formula, system, theory, remark, net Mo loading per cycle at T = 100 °C [atoms/nm²]
"thermal atomic layer deposition of Mo on Mo(110) from MoCl4 and N2H4, with MoCl4 dosed first", "doses: 10 Pa for 2 s then 100 Pa for 10 s, with 5 s purges", a mean-field microkinetic model on r2SCAN+rVV10//rev-vdW-DF2 (worse than guessing on published processes), "this model missed its lab check; saturation is unsure, as dense layers rebuild the surface; no growth of Mo, with solid MoN favoured; that may be false, as this functional puts deposition too far uphill; not yet steady", 0.00